Calculated properties

1. elementary step Si(CH$_3$)$_3$(OC(CH$_3$)(CHC(CH$_3$)(O)))* → Si(CH$_3$)$_3$* + acac* over Ru(0001), acac: acetylacetonate: optB88-vdW//rev-vdW-DF2 (remark: not checked against measurements) energy change of the surface reaction, each species adsorbed on its own 0.10 eV
2. reaction Mo((CH3)3CN)(N(CH3)2)2* → Mo(N(CH3)2)2* + (CH3)3CN* on Si-terminated hexagonal MoSi2(10-11): optB88-vdW//rev-vdW-DF2 (remark: the same calculation in rev-vdW-DF2 missed its lab check; the saddle has no imaginary mode on a rigid slab) activation energy (E$_a$) relative to the adsorbed reactant state 0.39 eV
3. dried a-SiO$_2$ with strained, exposed Si atoms and 1.4 free OH groups per nm², Br atom (bonded to Hf; one of 4 alike) of intact adsorbed HfBr4, at a coverage of 0.69/nm²: HSE06 ΔSCF on r²SCAN+rVV10 geometries (remark: not checked against measurements; one small patch, and a learned potential made the glass; the surface is metastable, as it has a lower form; at best metastable, as a reacted form is lower) chemical shift ΔE$_b$ of the bromine 3d5/2 binding energy relative to bromine bonded to hafnium in HfBr$_4$ vapour -1.06 eV
4. amorphous InGaZnO4, O atom (bonded to 2 In and 1 Ga at 1.88 to 2.22 Å), defect-free, quenched sample 1: r²SCAN with semicore states (remark: such values missed their lab check; a learned potential made the glass) ¹⁷O quadrupolar coupling constant C_Q 4.20 MHz
5. the gas-phase dissociative ionization e⁻ + GeCl2(CO) → GeCl(CO) + Cl⁺ + 2 e⁻: r²SCAN-D4//ωB97X-D3(BJ) (remark: not checked against measurements) thermochemical threshold E$_{th}$(0 K) 16.54 eV
6. adsorbed Cl atom on Cl-precovered Rh(111), precoverage 7.0 × 10¹⁴ cm⁻², 1.01 nm² surface supercell: rev-vdW-DF2 Bader charge on the adsorbate (net) -0.35 e, change in surface work function after adsorption 0.20 eV, harmonic ν$_{max}$ of the adsorbate 249 1/cm
7. the reaction Ta(CH3OH)(NH)* → Ta(NH)* + CH3OH* on N-terminated ε-TaN(10-11): rev-vdW-DF2 (remark: this method puts whole depositions too far uphill) energy change of the surface reaction, each species adsorbed on its own -0.15 eV
8. β-Si$_3$N$_4$ [P6$_3$/m, no. 176], boron substitutional on silicon next to a boron substitutional on silicon ($\mathrm{B_{Si}}$–$\mathrm{B_{Si}}$), charge -1, spin 1/2, about Cs symmetry, nucleus: N with 1 B at 1.60 Å and 2 Si at 1.73 Å, 2.7 Å from the atom with the most spin, mean of 2 alike: HSE06 hybrid DFT ¹⁴N principal hyperfine coupling constant (smallest in magnitude) 2.01 MHz, intermediate-magnitude principal value of the ¹⁴N hyperfine tensor 2.06 MHz, principal ¹⁴N hyperfine coupling constant of largest magnitude 5.06 MHz, core polarisation term of the ¹⁴N isotropic HFCC -0.78 MHz